Computed values

Formula	Space group	System	Theory	Calculated maximum gap around the Fermi energy [eV]	Calculated energy of the lowest unoccupied state relative to the highest occupied state [eV]
NbSeO5	P1	neutral oxygen vacancy (V(O)) (site 10 of 10), 28-atom host supercell	DD-RSH-CAM	5.367	5.367